Compound  Symmetry  Case  Functional  Remark  Result
unmodified RuAl (110) surface  -  ordered monolayer of the thiol C6HF5S (R-SH → RS* + ½ H2, R = pentafluorophenyl), surface density 3.19 molecules per nm², 2 in each cell  rev-vdW-DF2  this kind of calculation missed its lab check; r2SCAN+rVV10's magnetism here may be an artefact; such tilts were far too large  average chain tilt angle with respect to the surface normal 40.5 °
tetragonal TiAlN2  I4_1/amd, no. 141  Re(Ti) defect, alloy with ordered site occupancies  DFT (r2SCAN)  -  Re Bader charge 1.33 e; local magnetic moment on Re 0 μ_B; defect relaxation volume 0.5 Å^3; minimum Re-N distance 2.12 Å
Si dangling bond with three N back-bonds plus an added H atom near the interface between Si3N4 and the polar faces of Al0.25Ga0.75N  -  1.0 Å from the N-face Al0.25Ga0.75N (000-1) interface (interface 2) into the amorphous Si3N4  hybrid DFT (HSE06)  one site in one model; shallow levels aren't counted; a lower structure may be missing; a form with H as a separate proton is probably lower  sole stable charge state within the Al0.25Ga0.75N band gap 0.00 e
a-InGaZnO (In:Ga:Zn = 1:1:2)  -  O atom (bonded to 2 In and 2 Zn; 2.58 Å from the defect) at an O vacancy with one H 2.1 Å away (charge -1; as H on metal; the missing O was bonded to 2 Ga and 1 Zn; the metals nearest to the vacant site are Ga at 1.4 Å, Ga at 1.4 Å, Zn at 2.1 Å, In at 3.1 Å and Zn at 3.1 Å)  DFT (r2SCAN)  not checked against measurements; a learned potential made the glass; metals trap two of the electrons, and in HSE06 such forms are almost never as stable as charge +1; without the cell's charged background, about 0.2 eV higher per unit of positive charge; with the core hole its sign may differ  initial-state oxygen 1s core-electron binding energy minus its mean value in the film without defects 0.11 eV; change in the atom's initial-state O 1s binding energy on introducing the defect 0.29 eV
Se-substitutional Ru in freestanding ML 2H-MoSe2  -  -  hybrid DFT (HSE06)  such values missed their lab check  (1+/0) donor level above the valence band 0.39 eV; (1+/0) donor level below the conduction band 1.59 eV; ε(+1/0) − E_vac -5.33 eV
H interstitial near the amorphous Al2O3/bixbyite In2O3(001) interface  -  2.6 Å into the bixbyite In2O3 from interface 2, bonded to 1 O at charge +1, bonded to 1 Al + 1 In at charge -1  HISS  one site in one model; a metastable level in HSE06; not converged with the cell's size; its depth differs with its charge; the same calculation in HSE06 missed its lab check  0/-1 thermodynamic transition level with respect to the VBM of bixbyite In2O3 1.92 eV
substrate-free ZrO2 film with a thickness of 6 cation layers, cut parallel to the (001) plane of the polar Pca21 crystal  -  polar along c, 1×2 in-plane supercell, 2 ion pairs adsorbed (OH⁻ on the positive side, H⁺ on the negative side), 1 substitutional beryllium on zirconium sites and 1 oxygen vacancy per 53 Å² supercell, dopants in the cation plane nearest the negative polar surface  r2SCAN on r2SCAN+rVV10 geometries  not checked against measurements; sensitive to the arrangement of H  E_vac offset change vs. undoped film (P+ face minus P− face) -0.33 eV
Ru adatom/4H-SiC(0001):H (one H on each outermost Si)  -  including reactions with the surface  HSE06+D3(BJ)//r2SCAN+rVV10  the same calculation in r2SCAN+rVV10 missed its lab check; it reacts with the surface, and a lower structure may well be missing  energy required to remove the adatom from the surface to vacuum as a free atom 3.30 eV
wz-AlN:Ca,Zr with 16.7% Ca and 16.7% Zr as percentages of all cation sites  -  Al32Ca8Zr8N48 SQS (one configuration), (0001) film strained biaxially by +1%, homogeneous +P to -P or reverse switching through the layered hexagonal structure  DFT (LDA)  the same calculation in r2SCAN+rVV10 missed its lab check; real films switch at far lower fields  theoretical intrinsic coercivity from the steepest slope of the polarization-reversal path, forward 21.0 MV/cm; ideal coercive field from the steepest point of the switching energy profile, backward 21.0 MV/cm
bare Ru(0001)  -  C atom (bonded to H, 2 C and Pt) of intact adsorbed Pt(MeCp)Me3, coverage 0.99 per nm²  r2SCAN ΔSCF on r2SCAN+rVV10 geometries  its lab check passed, but had no case like this; partly dissociated, with a bond stretched by over 18%; at best metastable, as a reacted form is lower  C 1s BE (vs. E_F, one-point calibration to experiment) 283.82 eV
polar orthorhombic (Pca21) ZrO2 with Sc on 6.25% of the cation sites, compensating vacancies on 1.56% of the O sites and uncompensated vacancies on 3.12% of the O sites  -  stress-free, one quasi-random Zr30Sc2O61 cell, uniform polarization reversal through the tetragonal structure  DFT-PBEsol  not checked against measurements  energy of the switched state referenced to the as-built state, dopants staying on the same sites 9.4 meV per formula unit; spontaneous polarization P_s (half the switched charge along c) 50.2 μC cm⁻²
Si  -  O(i)-Zn(Si) associate, N↑ − N↓ equivalent to 1 μB at q = -1 and 0 μB at q = -2  HSE06 + one-dimensional multiphonon theory  the pair isn't bound at some charges; one vibration describes it poorly; such values missed their lab check badly, and real capture can be far faster  electron capture cross section by direct multiphonon emission at 300 K for the defect in charge state -1 1.1e-16 cm²; electron capture cross section by direct multiphonon emission at 150 K for the defect in charge state -1 8.1e-18 cm²; electron capture cross section by direct multiphonon emission at 450 K for the defect in charge state -1 2.7e-16 cm²; direct multiphonon electron capture coefficient at 300 K for the defect in charge state -1 2.3e-09 cm³/s; thermal activation energy of σ_n near 300 K, electron capture at q = -1 0.07 eV
Nb adatom on free-standing 1L 1H-MoTe2 with one top-face Te atom exchanged for O  -  relaxed adsorption geometry, approach from above, periodic sheet of 63 atoms  r2SCAN+rVV10  -  absolute HOMO level on the vacuum scale, atom side -4.18 eV; lowest unoccupied eigenvalue aligned to the electrostatic vacuum potential on the atom's side -3.81 eV
Ru2Al3  I4/mmm  Ti migration by the vacancy mechanism, on Ru's site, paired with a vacancy of Ru  optB86b-vdW on r2SCAN geometries  not checked against measurements; a structure wasn't relaxed in its final electronic state; an upper bound; activation energies built on it missed their lab check  migration energy in the (001) plane 2.99 eV; upper-bound activation energy for migration in three dimensions 7.76 eV; maximum saddle-point energy of the dopant-moving jumps, with the lowest dopant–vacancy pair as zero 1.78 eV
product complex of the gas-phase silylation Cu(dmap)2 + SiHCl3 → Cu(SiCl3)(dmap) + Hdmap  -  doublet; Hdmap: 1-dimethylamino-2-propanol, dmap: 1-dimethylamino-2-propoxide  ωB97M-V//ωB97X-D3(BJ)  not checked against measurements  enthalpy change from the free reactants at 298 K -34.5 kJ mol⁻¹
diamond(111), with one H on each top C atom  -  etch step (*C)3CH + NF2(g) → (*C)3C• + NHF2(g) (NF2• taking H), 0.88 nm² cell  r2SCAN+rVV10  not checked against measurements  reaction energy from separated reactants to separated products 1.14 eV; reaction energy from separated reactants to adsorbed products 0.67 eV; energy required to desorb the volatile reaction product 0.47 eV